Simulation summary

Task: estimate the SCAN result for CdPbSe2 (space group P4/mmm) (remark: doubtful: it includes the strain energy of another functional's geometry).
Answer: enthalpy of mixing ΔH$_{mix}$ from the Fm$\bar{3}$m end members PbSe and CdSe 56.92 meV atom⁻¹